{"formula": "F-terminated m-ZrO2(-111) (18.0 F nm⁻²)", "case": "reaction ZrCl3* + F* → Zr vacancy + ZrFCl3(g) at a top Zr atom (originally bonded to 6 F; already out on the surface, 6.4 Å from its lattice site), rebuilt surface geometry, in-plane cell area 1.33 nm²", "xc": "RPBE//r2SCAN+rVV10", "remark": "not checked against measurements; the surface has many rebuilt forms, and lower ones may exist; the surface is metastable, as it has a lower form", "E_des of the etch product [eV]": 0.60}